## orthorhombic Mg<sub>14</sub>MnVO<sub>16</sub> (space group #47)
r2SCAN+U results
NN Mg–O separation: 2.05 Å
NN V–O separation: 2.10 Å
NN Mn–O separation: 2.12 Å

## tetragonal YGe<sub>2</sub>TaO<sub>8</sub> (space group #119)
r²SCAN results
NN Ge–O separation: 1.74 Å
NN Ta–O separation: 2.08 Å
NN Y–O separation: 2.21 Å

## Mo2Rh6Pt (space group C2/m)
r²SCAN results
NN Mo–Rh separation: 2.63 Å
NN Rh–Pt separation: 2.70 Å

## tetragonal Sc<sub>2</sub>Cu<sub>3</sub>Au (space group #99)
r²SCAN results
NN Sc–Cu separation: 2.65 Å
nearest-neighbour Cu–Cu distance: 2.69 Å
NN Cu–Au separation: 2.78 Å

## orthorhombic MgAgAs (space group #62)
r²SCAN results
NN Ag–As separation: 2.62 Å
NN Mg–As separation: 2.72 Å

## monoclinic K<sub>2</sub>VF<sub>5</sub>·H<sub>2</sub>O (space group #15)
r2SCAN+U results
NN O–H separation: 0.98 Å
NN H–F separation: 1.59 Å
NN V–F separation: 1.91 Å
NN K–F separation: 2.66 Å

## AgTeSeCl (space group P21/c)
r2SCAN+rVV10 results
NN Ag–Cl separation: 2.55 Å
NN Te–Se separation: 2.57 Å

## monoclinic Sc<sub>6</sub>P<sub>5</sub>Se (space group #12)
r²SCAN results
NN Sc–P separation: 2.60 Å
NN Sc–Se separation: 2.74 Å

## monoclinic Sc<sub>6</sub>SnAs<sub>2</sub>Te<sub>3</sub> (space group #12)
r²SCAN results
NN Sc–As separation: 2.70 Å
NN Sc–Sn separation: 2.84 Å
NN Sc–Te separation: 2.93 Å

## La2IrS5 (space group Pbam)
r²SCAN results
NN Ir–S separation: 2.40 Å
NN La–S separation: 2.84 Å

## AgPb2US5 (space group Cmc21)
r2SCAN+rVV10 results
NN Ag–S separation: 2.46 Å
NN U–S separation: 2.59 Å
NN Pb–S separation: 2.77 Å

## hexagonal Ce<sub>3</sub>AgGeS<sub>7</sub> (space group #173)
r²SCAN results
NN Ge–S separation: 2.19 Å
NN Ag–S separation: 2.44 Å
NN Ce–S separation: 2.90 Å